compound, space group, case, theory, remark, result
rutile titanium dioxide, #136, "Ni(Ti), N↑ − N↓ equivalent to 1 μB at q = +1 and 0 μB at q = 0", HISS, one charge is never the lowest (negative U); the spin is unsure; the same atoms are lower as another defect; a lower electronic state was found; depends on the cell's size; from an extrapolated curve; such values missed their lab check, "relaxation energy (charge +1, from the geometry of charge 0) 1.36 eV; Huang Rhys factor (charge +1, from the geometry of charge 0) 35"
α-gallium nitride, -, "(Fe(Ga)–In(Ga)) defect complex, N↑ − N↓ equivalent to 5 μB at q = 0 and 4 μB at q = -1, higher-lying local minimum at q = -1", hybrid DFT (HSE06), such values missed their lab check, "relaxation energy (charge 0, from the geometry of charge -1) 0.55 eV; Huang Rhys factor (charge 0, from the geometry of charge -1) 8.0; effective phonon energy (charge 0, along the 0/-1 configuration coordinate) 63 meV; relaxation energy (charge -1, from the geometry of charge 0) 0.53 eV; Huang Rhys factor (charge -1, from the geometry of charge 0) 8.0; effective phonon energy (charge -1, along the 0/-1 configuration coordinate) 59 meV"
zinc-blende SiGe, F-43m, "vacancy of Si next to interstitial O, an ordered alloy, net spin 0 μB at charge 0 and 1 μB at charge -1", DFT (r2SCAN), the same atoms are lower as another defect; such values missed their lab check, "relaxation energy (charge 0, from the geometry of charge -1) 0.08 eV; Huang Rhys factor (charge 0, from the geometry of charge -1) 5.7; effective phonon energy (charge 0, along the 0/-1 configuration coordinate) 14 meV; relaxation energy (charge -1, from the geometry of charge 0) 0.09 eV; Huang Rhys factor (charge -1, from the geometry of charge 0) 6.3; effective phonon energy (charge -1, along the 0/-1 configuration coordinate) 14 meV"
alpha-Al2O3, R-3c, "interstitial N, net spin 0 μB at charge +3 and 1 μB at charge +2", DFT (r2SCAN), the same atoms are lower as another defect; a lower electronic state was found; such values missed their lab check, "relaxation energy (charge +3, from the geometry of charge +2) 1.63 eV; Huang Rhys factor (charge +3, from the geometry of charge +2) 25; effective phonon energy (charge +3, along the +3/+2 configuration coordinate) 57 meV; relaxation energy (charge +2, from the geometry of charge +3) 5.15 eV; Huang Rhys factor (charge +2, from the geometry of charge +3) 110; effective phonon energy (charge +2, along the +3/+2 configuration coordinate) 46 meV"
antiferrodistortive strontium titanate, -, "Rh(Ti), N↑ − N↓ equivalent to 1 μB at q = 0 and 0 μB at q = -1", DD-r2SCAN, depends on the cell's size; may include a distortion of the host itself; such values missed their lab check, "relaxation energy (charge 0, from the geometry of charge -1) 0.83 eV; Huang Rhys factor (charge 0, from the geometry of charge -1) 15; effective phonon energy (charge 0, along the 0/-1 configuration coordinate) 46 meV; relaxation energy (charge -1, from the geometry of charge 0) 0.85 eV; Huang Rhys factor (charge -1, from the geometry of charge 0) 15; effective phonon energy (charge -1, along the 0/-1 configuration coordinate) 48 meV"
4H-silicon carbide, #186, "(Mg(Si)–C(i)) defect complex, quasi-cubic Si site, spin moment 0 μB in charge state 0 and 1 μB in charge state -1", DD-r2SCAN, such values missed their lab check, "relaxation energy (charge 0, from the geometry of charge -1) 0.76 eV; Huang Rhys factor (charge 0, from the geometry of charge -1) 13; effective phonon energy (charge 0, along the 0/-1 configuration coordinate) 53 meV; relaxation energy (charge -1, from the geometry of charge 0) 0.71 eV; Huang Rhys factor (charge -1, from the geometry of charge 0) 10; effective phonon energy (charge -1, along the 0/-1 configuration coordinate) 66 meV"
α-quartz silica, #154, "(P(Si)–H(i)) defect complex, N↑ − N↓ equivalent to 1 μB at q = +1 and 0 μB at q = 0, higher-lying local minimum at q = +1", DFT (r2SCAN), one charge is never the lowest (negative U); from an extrapolated curve; such values missed their lab check, "relaxation energy (charge +1, from the geometry of charge 0) 2.36 eV"
monoclinic HfO2, P21/c, "Ta on Hf's site next to interstitial H, net spin 0 μB at charge 0 and 1 μB at charge -1", hybrid DFT (HSE06), such values missed their lab check, "relaxation energy (charge 0, from the geometry of charge -1) 0.90 eV; Huang Rhys factor (charge 0, from the geometry of charge -1) 19; effective phonon energy (charge 0, along the 0/-1 configuration coordinate) 41 meV; relaxation energy (charge -1, from the geometry of charge 0) 0.85 eV; Huang Rhys factor (charge -1, from the geometry of charge 0) 18; effective phonon energy (charge -1, along the 0/-1 configuration coordinate) 40 meV"